rock-salt SrTe (Fm-3m); PBEsol; mean atomic volume 36 Å3/atom